DFT results

- MoCrCoO6 [P-42_1m, no. 113]: r²SCAN E_f -1.93 eV/atom
- NiFe2Ta6 [I4/mcm, no. 140]: r²SCAN E_f -0.08 eV/atom
- InLu3O [Pm-3m, no. 221]: GGA-PBE E_f -1.28 eV/atom
- Cr2Mn3F12 [R-3, no. 148]: r2SCAN+U E_f -2.93 eV/atom